Calculated properties

formula  system  method  remark  reverse activation barrier from the separately adsorbed products [eV]  TS energy vs. gas-phase reactant [eV]
the reaction SiH4* → SiH3* + H* on Mo(321) precovered with 1.8 acac per nm²  1.67 nm² cell, acac: acetylacetonate  rev-vdW-DF2  this method missed its lab check on clean surfaces' barriers; the layer has a lower arrangement that the search missed  1.89  -1.64